First-principles data

Task: estimate the BLYP result for a neutral lithium interstitial defect (Liᵢ) in CdMgO₃Zn (P3m1, no. 156) (24-atom supercell, referenced to the pure elements).
Answer: formation energy 1.0 eV